DFT results

Task: estimate the RPBE//rev-vdW-DF2 result for atomic Si adsorbed on Si-terminated hexagonal MoSi2(10-11) (remark: the same calculation in rev-vdW-DF2 missed its lab check).
Answer: formation energy ΔEf with respect to gaseous SiH₄ and H₂ -0.40 eV

Q: What does PBEsol on rescaled r2SCAN geometries give for a substrate-free layer, 0.75 nm thick, parallel to the (100) plane of RuAl (Pm3̄m) (ordered array of 5.6 chlorine adatoms per nm² on the upper face of 5 atomic layers ending in aluminum on both sides)?
A: The electronic density of states D(EF) per atom of the conducting material is 0.364 states/(eV atom).

Q: What does r2SCAN meta-GGA give for silicon solute at the Σ11[11̄0](113) symmetrical tilt grain boundary in face-centered cubic rhodium (ground-state solute position, one solute per 0.84 nm² of boundary)?
A: The distance from the Si solute to the nearest Rh atom is 2.42 Å, the Bader charge of the Si solute is 0.76 e and the V_Voronoi of the Si solute is 13.4 Å^3.

Task: estimate the transition-state theory on optB88-vdW//r2SCAN+rVV10 result for the reaction [C2H2N3]* + Hf(NMe2)4 → NMe2* + [C2H2N3]Hf(NMe2)3 (Hf(NMe2)4 = tetrakis(dimethylamido)hafnium) at a full inhibitor layer of 1,2,4-triazole (bound by triazole + OH* → C2H2N3* + H2O; 3.4 per nm²), less one molecule per cell, on amorphous SiO₂ with 4.1 OH per 100 Å² of surface (at a gas pressure of 10 Pa, in a 1.45 nm² simulation cell) (remark: not checked against measurements; one patch of a glass that a learned potential made; the slab has a lower form; with estimated vibrations).
Answer: log10 of the net rate per site in s⁻¹ at 150 °C, for this reaction in the absence of competing ones 4.1, log10 of the net rate per site in s⁻¹ at 250 °C, for this reaction in the absence of competing ones 3.2 and log10 of the net rate per site in s⁻¹ at 350 °C, for this reaction in the absence of competing ones 1.9

Q: What does r2SCAN+rVV10//rev-vdW-DF2 give for the formation of iPr-amd* and SiH* from SiHN(C(CH₃)(NCH(CH₃)₂))(CH(CH₃)₂)* on the CoSi₂(111) surface terminated by Si atoms (iPr-amd: N,N'-diisopropylacetamidinate) (remark: the same calculation in rev-vdW-DF2 missed its lab check)?
A: The activation energy from the adsorbed reactant is 1.11 eV.

Task: estimate the HSE06 hybrid DFT result for Y on Hf's site in monoclinic HfO2 (P21/c) (charge 0, spin 1/2, about C1 symmetry, nucleus: O with 2 Hf at 2.14 to 2.16 Å and 1 Y at 2.37 Å, with the most spin) (remark: a lower, rearranged state exists).
Answer: smallest-magnitude principal value of the ¹⁷O hyperfine tensor 74.4 MHz, ¹⁷O HFC principal value Aii (second largest in magnitude) 74.9 MHz, ¹⁷O A-tensor eigenvalue of largest magnitude -281 MHz and A_iso^core(¹⁷O) 100 MHz

Task: estimate the optB88-vdW//rev-vdW-DF2 result for the reaction MoH2Cp2* → MoHCp2* + H* on Mo(111) (remark: the same calculation in rev-vdW-DF2 missed its lab check; it probably has a faster way to split).
Answer: activation energy from the adsorbed reactant 0.13 eV and Ea,app (from the gas-phase reactant) -3.41 eV

Q: What does r2SCAN meta-GGA give for layered hexagonal phase of GaN with a scandium cation fraction of 58.3%, constrained to stay flat (zero pressure, one Sc₂₈Ga₂₀N₄₈ SQS) (remark: the same calculation in HSE06 missed its lab check)?
A: The calculated band gap (counting any defect levels) is 1.71 eV.

Task: estimate the rev-vdW-DF2 result for Ta(HBr)NBr₂ on N-terminated ε-TaN(101̄1) (remark: some starts fell apart, so it may be short-lived).
Answer: tantalum–nitrogen bond length in the adsorbate 1.85 Å

Q: What does r2SCAN meta-GGA give for O interstitial near the amorphous Al₂O₃/amorphous InGa₃Zn₂O₈ interface (0.9 Å into the amorphous InGa3Zn2O8 from interface 2, bonded to 1 Al + 1 In + 1 O at charge +2, bonded to 1 Ga + 1 In + 1 Zn at charge -2) (remark: one site in one model; a metastable level in HSE06; the glass itself may hold the carrier; includes a wider rearrangement of the stack; the defect moves or rebonds away from this site; not converged with the cell's size; its depth differs with its charge; the same calculation in HSE06 missed its lab check)?
A: The thermodynamic charge-state transition energy (0/-1) measured from the valence band top of amorphous InGa₃Zn₂O₈ is 0.70 eV and the thermodynamic charge-state transition energy (-1/-2) measured from the valence band top of amorphous InGa₃Zn₂O₈ is 0.46 eV.

Task: estimate the r2SCAN-D4//ωB97X-D3(BJ) result for the gas-phase reaction Ru(C2H5)Cp(CO) + C6H5OH → RuH(OC6H5)(C2H5)Cp(CO) (second reactant: a molecular model of a phenolic hydroxyl; surface modeled: an oxidised carbon mask, or a resist) (remark: not checked against measurements; a species has a lower, rearranged form).
Answer: enthalpy of reaction at 298 K 10.4 kJ mol⁻¹

When ZnO (P63mc) is measured, the thermal conductivity is 54 W/(m K) (hexagonal, 300 K, mean over crystal axes).
Task: estimate the r2SCAN + Boltzmann transport (3- and 4-phonon and isotope scattering) result for ZnO (directionally averaged) (remark: not checked against measurements).
Answer: phononic thermal conductivity kph at 200 K 82.9 W/(m·K), phononic thermal conductivity kph at 300 K 48.1 W/(m·K), phononic thermal conductivity kph at 400 K 33.1 W/(m·K) and phononic thermal conductivity kph at 600 K 19.7 W/(m·K)

Task: estimate the rev-vdW-DF2//r2SCAN+rVV10 result for the removal of one surface atom as CuF(g) on clean Cu(110) surface after uptake of 1.4 F atoms/nm² (0.72 nm^2 surface supercell) (remark: not checked against measurements; an upper bound).
Answer: ΔE_removal at the most favorable site found, with any ligands drawn from the surface 3.76 eV

Task: estimate the r2SCAN+rVV10 result for polar orthorhombic (Pca21) ZrO₂ with Y on 6.25% of the cation sites and compensating vacancies on 1.56% of the O sites ((111)-oriented film at -3% epitaxial strain, biaxial, one Zr₃₀Y₂O₆₃ special quasirandom structure, uniform switching through the t-phase) (remark: not checked against measurements).
Answer: end-point energy difference of the switching path (final minus initial) at fixed dopant arrangement 14.8 meV per formula unit, spontaneous polarization Ps (half the switched charge along c) 49.7 μC cm⁻² and out-of-plane Ps 30.0 μC cm⁻²

Q: What does r2SCAN meta-GGA give for a Ga atom (neighbours O at 1.84, 1.87, 1.88 and 1.92 Å; H at 1.96 Å; nearest metal Ga at 2.80 Å; 1.96 Å from the defect) at interstitial H (charge 0; as H on metal; nearest metals Zn at 1.7 Å, Ga at 2.0 Å, Zn at 2.3 Å, Ga at 2.5 Å and Ga at 3.4 Å) in amorphous In-Ga-Zn oxide (In:Ga:Zn = 1:1:2) (remark: a learned potential made the glass; the structure isn't a minimum in HSE06; this form is never the stable one in HSE06)?
A: The s-orbital spin population in the atom's PAW sphere is -0.007 electrons, the p-electron spin moment of the atom within its PAW sphere is -0.003 electrons and the d spin density integrated over the atom's PAW sphere is 0.016 electrons.

Task: estimate the RPBE//r2SCAN+rVV10 result for the reaction H* + H* → H2(g) (recombinative desorption) at neighbouring atoms of two dimers in one row (Si-H and Ge-H) on H-covered Si₀.₅Ge₀.₅(001)-2×1, coherently strained to Si (−2.0% in-plane strain) (periodic surface cell, 2.36 nm²) (remark: r2SCAN+rVV10 missed its lab check on barriers; one random arrangement of the alloy).
Answer: activation energy 1.71 eV, reverse activation energy from the adsorbed products -0.12 eV and energetic span of the reaction path, desorption included (largest rise from any state to a later one) 1.83 eV

Task: estimate the r2SCAN+rVV10 result for SiH2I2 adsorbed on a full inhibitor layer of butanethiol (bound by BuSH → C4H9S* + ½ H2; 5.6 per nm²) on pristine TiN(100) (simulation cell cross-section 1.78 nm²) (remark: the reference layer relaxed to a lower form).
Answer: nearest-neighbour distance from the molecule's Si to inhibitor H 3.06 Å, elevation of the precursor's Si above the highest non-hydrogen atom of the undisturbed layer 2.7 Å and Bader net charge of the adsorbate 0.02 e

Q: What does ωB97M-V/SMD//B3LYP-D4 give for the second intermediate in the aqueous cleavage of the Al-O bond of [Al(OH)3-OSi(OH)3]⁻ (a cluster model of a silicate of Al) by HF2⁻ (3 further explicit waters, etchant at 1 mol/L, a path on which the metal first binds the new group; at this point: with the bond whole and a new group other than water on the metal) (remark: continuum solvation is poor at so high a charge)?
A: The Wiberg bond index of the Al–O bond to the leaving group is 0.51, the q_IAO(central Al) is 1.46 e and the intrinsic atomic orbital (IAO) charge of the departing oxygen is -1.07 e.

Q: What does rev-vdW-DF2//r2SCAN+rVV10 give for the removal of one surface atom as GaF3(g) on initially clean GaN(101̄0) with 9.1 adsorbed HF molecules per nm² (0.99 nm^2 surface supercell) (remark: not checked against measurements; a rebuilt layer, which a real surface needn't reach; an upper bound)?
A: The ΔE_removal at the most favorable site found, with any ligands drawn from the surface is 3.09 eV.

Task: estimate the PBEsol + Boltzmann transport with a constant mean free path result for LuCuSn (P6₃mc) (after r2SCAN structural relaxation) (remark: the same calculation in r2SCAN missed its lab check; the mean Hall coefficient's sign depends on the scattering that is assumed; so anisotropic that a polycrystal's value can lie far from the mean).
Answer: low-field ordinary Hall constant at 295 K for a field applied along the a direction (positive if hole-like) -14.2 ×10⁻¹⁰ m³/C, low-field ordinary Hall coefficient RH at 295 K for B ∥ c -0.635 ×10⁻¹⁰ m³/C and low-field ordinary Hall constant at 295 K, averaged over field directions (positive if hole-like) -9.66 ×10⁻¹⁰ m³/C

Task: estimate the transition-state theory on rev-vdW-DF2//r2SCAN+rVV10 result for tetrakis(dimethylamido)hafnium adsorbed on a full inhibitor layer of butanethiol (bound by BuSH + OH* → C4H9S* + H2O; 4.1 per nm²), less one molecule per cell, on native oxide of molybdenum, modeled as amorphous MoO₃ with 4.1 OH per nm² (at a gas pressure of 10 Pa, in a 1.46 nm² simulation cell) (remark: not checked against measurements; one patch of a glass that a learned potential made; with estimated vibrations).
Answer: lg θeq for molecular adsorption at 250 °C, with no reactions considered -7.7

Q: What does LAK ΔSCF on r2SCAN geometries give for an In atom (neighbours O at 2.04, 2.07, 2.08, 2.19 and 2.27 Å; nearest metal Ga at 2.92 Å; 2.31 Å from the defect) at an O vacancy (charge +2; the missing O was bonded to 2 In and 1 Ga; nearest metals In at 2.3 Å, Ga at 2.9 Å, In at 3.0 Å, Ga at 3.7 Å and Ga at 3.8 Å) in amorphous-phase InGaZnO₄ (remark: not checked against measurements; a learned potential made the glass; without the cell's charged background, about 0.2 eV higher per unit of positive charge)?
A: The core-electron binding energy shift ΔCEBE of In 3d from the In mean in the defect-free film is 0.08 eV.

Q: What does HSE06 hybrid DFT give for sodium at the gallium position in ordered Ga₀.₁₂₅Al₀.₈₇₅N (Cm) (ordered alloy)?
A: The emission bandwidth at 300 K for electron capture by a center of charge -1 is 0.59 eV.

Task: estimate the HSE06 hybrid DFT result for a silicon self-interstitial in Si (charge +1, spin 1/2, about C3v symmetry, nucleus: Si with 4 Si at 2.35 to 2.36 Å, 5.68 Å from the atom with the most spin, mean of 3 alike) (remark: this charge is never the stable one; the isotropic part lacks core polarization).
Answer: isotropic ²⁹Si hyperfine parameter A_iso -18.0 MHz and ²⁹Si dipolar hyperfine coupling T (A∥ = a_iso + 2T) -0.16 MHz

Task: estimate the HSE06 on r2SCAN geometries result for an O atom (bonded to 3 In and 1 Ga; 2.63 Å from the defect) at interstitial H (charge +1; as a hydroxyl; nearest metals Ga at 2.5 Å, Ga at 2.6 Å, Ga at 2.6 Å, In at 2.8 Å and In at 2.9 Å) in amorphous In-Ga oxide (In:Ga = 2:1) (remark: such values missed their lab check; a learned potential made the glass).
Answer: ¹⁷O quadrupole coupling C_Q (eQV_zz/h) -1.75 MHz

Q: What does ωB97M(2)//PBE0-D3(BJ) give for the gas-phase reaction Al(N(CH3)2)2(Me-amd) → AlH(N(CH3)2)(Me-amd) + CH3NCH2 (Me-amd: N,N'-dimethylacetamidinate) (remark: not checked against measurements)?
A: The reaction enthalpy at 298 K is 163.1 kJ mol⁻¹.

Q: What does B3LYP-D4/C-PCM with 12 explicit outer waters give for [MoO₂(C₆H₄NO₂)(OH)(H₂O)](aq) (octahedral, singlet, ligand bound by 1 carboxyl O and 1 ring N; ligand, in any protonation state: picolinate) (remark: a structure keeps a stray imaginary mode)?
A: The total number of HBs accepted from the outer solvating waters is 4.

Task: estimate the ωB97M-V/SMD//B3LYP-D4 with 12 explicit outer waters result for the C₃H₂O₄ dianion in water (singlet; ligand, in any protonation state: malonate).
Answer: mean IAO-derived total charge carried by the outer-shell waters -0.64 e

Q: What does transition-state theory on rev-vdW-DF2//r2SCAN+rVV10 give for the reaction MoO2Cl2 → MoO2Cl* + Cl* at a full inhibitor layer of bis(dimethylamino)dimethylsilane (bound by SiMe2(NMe2)2 → SiC6H17N2* + ½ H2; 1.9 per nm²) on Ru(0001) (clean surface) (at a gas pressure of 10 Pa, in a 1.57 nm² simulation cell) (remark: not checked against measurements; from a constrained structure, not a true saddle; the adsorbed precursor is ionized, so this holds only at about one per cell; the inhibitors move aside, over an unknown barrier; the top may be a constrained point on the way into the layer; with estimated vibrations)?
A: The log10 of the net rate per site in s⁻¹ at 250 °C, for this reaction in the absence of competing ones is 2.8, the log10 of the net rate per site in s⁻¹ at 400 °C, for this reaction in the absence of competing ones is 2.0 and the log10 of the net rate per site in s⁻¹ at 550 °C, for this reaction in the absence of competing ones is 0.1.

Task: estimate the harmonic transition-state theory on optB88-vdW//rev-vdW-DF2 result for the reaction Hacac* → acac* + H* on Pt(111) (Hacac: acetylacetone (enol), acac: acetylacetonate) (remark: the same calculation in rev-vdW-DF2 missed its lab check on barriers).
Answer: base-10 logarithm of the forward reaction rate constant in s⁻¹ at 200 °C 9.5, base-10 logarithm of the forward reaction rate constant in s⁻¹ at 300 °C 10.4, base-10 logarithm of the forward reaction rate constant in s⁻¹ at 400 °C 11.0, log10 of the reverse reaction rate per site in s⁻¹ at unit coverages and 300 °C 11.7 and log10 of the reactive sticking coefficient at 300 °C 0.0

Task: estimate the r2SCAN+rVV10 on r2SCAN geometries result for Mg interstitial in a-Al₂SiO₅ (q = +2, EF = Eg/2 above the VBM, average of the lowest-energy sites of all cells) (remark: not checked against measurements; a learned potential made the glass).
Answer: solution energy referenced to bulk Mg -2.39 eV and solution energy relative to a free magnesium atom -4.21 eV

Q: What does DFT (PBEsol) give for ScNi₂In (Fm3̄m) (after r2SCAN structural relaxation)?
A: The vF (Fermi-surface average) is 5.20 ×10⁵ m/s.